At the py-sc-fermi, on r2SCAN's energies with HSE06's band edges level, orthorhombic Lu2SrO4 (Cmcm) (put: donor, on: anion, density: saturated, kelvin: 300, level: hse06-edges) shows a log10 of the free electrons per cm³ at 300 K of 17.2, a log10 of the dissolved donor atoms per cm³ of 19.0 and a Fermi level at 300 K, below the conduction-band bottom of 0.11 eV.
At the py-sc-fermi, on r2SCAN's energies with HSE06's band edges level, orthorhombic BiSbO4 (Pnna) (put: donor, on: anion, density: saturated, kelvin: 300, level: hse06-edges) shows a log10 of the free electrons per cm³ at 300 K of 8.0, a log10 of the dissolved donor atoms per cm³ of 16.9 and a Fermi level at 300 K, below the conduction-band bottom of 0.70 eV.
According to py-sc-fermi, on r2SCAN's energies with HSE06's band edges, orthorhombic Ti2CaO5 (Pbam) (put: donor, on: anion, density: saturated, kelvin: 300, level: hse06-edges) has a log10 of the free electrons per cm³ at 300 K of 16.2 and a Fermi level at 300 K, below the conduction-band bottom of 0.24 eV.
At the py-sc-fermi, on r2SCAN's energies with HSE06's band edges level, orthorhombic MgBa2S3 (Pnma) (put: donor, on: cation, density: saturated, kelvin: 300, level: hse06-edges) shows a log10 of the free electrons per cm³ at 300 K of 17.6, a log10 of the dissolved donor atoms per cm³ of 20.2 and a Fermi level at 300 K, below the conduction-band bottom of 0.08 eV.